* unsupported 8-cation-layer (011) slab cleaved from ferroelectric o-ZrO2 (Pca21), polar c axis, -3% in-plane biaxial strain, unpassivated: PBEsol on r2SCAN+rVV10 geometries (remark: not checked against measurements; includes the effect of the field from its faces' net charge; it may have no barrier to the lower form; only metastable) excess energy per surface area (mean of both faces, relative to the equally strained crystal) 1.915 J/m², energy relative to the bulk monoclinic (P21/c) phase without strain 640.4 meV per cation
* unsupported 8-cation-layer (101) slab cleaved from ferroelectric o-Hf0.5Zr0.5O2 (Pca21), c as the polar axis, Hf and Zr alternating plane by plane, each face of the 37 Å² slab cell carrying 1 × (NH instead of O): r2SCAN on r2SCAN+rVV10 geometries (remark: not checked against measurements; includes the effect of the field from its faces' net charge; it may have no barrier to the lower form; only metastable) excess energy per surface area (mean of both faces, relative to the crystal and free NH3 and H2O at 0 K) 2.393 J/m², energy relative to the bulk monoclinic (P21/c) phase and free NH3 and H2O at 0 K 741.7 meV per cation